[MEAM (force field)] PtCu3 (space group I4/mmm): mean atomic volume = 12.7 Å³/atom
[DFT-r2SCAN] Ni3Mg2Si Laves phase, neutral N interstitial, 24 atoms per supercell: maximum host-atom displacement = 0.373 Å
[DFT-r2SCAN] SnAg2RaSe4 (space group I222), (010)-oriented surface, 11.3 Å slab: valence band maximum below the vacuum level = 5.38 eV
[DFT-r2SCAN] PdRuTi4 (space group P4/mmm): mean atomic volume = 15.5 Å³/atom
[DFT-HSE06] AlGa5Sb6 (space group Pmm2), Si-for-Al substitution, 1 of 4 replaced (remark: doubtful): substitution energy = 1.87 eV
[DFT (LDA)] InAgCa2 (space group Fm-3m), (110)-oriented surface, 10.5 Å slab: density of states N(E) averaged over approximately EF ± 0.2 eV = 0.757 states/eV per atom
[r2SCAN+rVV10] NiPtCo2 (space group I4/mmm), (100)-oriented surface, 5.4 Å slab: density of states N(E) averaged over approximately EF ± 0.2 eV = 0.928 states/eV per atom, spin polarization near EF = -67.45 %, largest local spin magnetic moment μ_spin = 2.199 μB
[r2SCAN+D4] B3Si (space group C2/m), Zn-for-B substitution (site 4 of 4), 1 of 48 replaced: substitution energy = 3.61 eV